First-principles data

Within DFT-r2SCAN, Hf5Si4 [P6_3/mcm, #193] is found to have an interband ε2 (0.5 eV) of 47, an interband ε2 (0.75 eV) of 31, an interband ε2 (1 eV) of 26, an interband ε2 (1.25 eV) of 23, an interband ε2 (1.5 eV) of 22 and an interband ε2 (2 eV) of 22. Within r2SCAN+rVV10, ordered Ba2.5Sr0.5Sb2 [C2/m, #12] is found to have a mean Bader charge (Ba) of 1.24 e, a mean Bader charge (Sr) of 1.40 e and a mean Bader charge (Sb) of -1.90 e. GdMg2MnH8 [P-3m1, #164] was studied in DFT-r2SCAN, where its field gradient Vzz (Gd) equals -32.3 ×10²¹ V/m², its field gradient's asymmetry (Gd) equals 0.00, its quadrupole coupling size (Gd) equals 991 MHz, its highest NQR line (Gd) equals 496 MHz, its field gradient Vzz (Mg) equals 0.52 ×10²¹ V/m² and its field gradient's asymmetry (Mg) equals 0.00. Within r2SCAN+rVV10, Rb2NiMnS4 [Fddd, #70] is found to have an electrons per atom (filled shells, Rb 4p) of 6.0, a band centre from the Fermi level (filled shells, Rb 4p) of -10.83 eV, an electrons per atom (filled shells, Ni 3d) of 8.5, a band centre from the Fermi level (filled shells, Ni 3d) of -2.62 eV, an electrons per atom (filled shells, Mn 3d) of 5.4 and a band centre from the Fermi level (filled shells, Mn 3d) of -3.00 eV.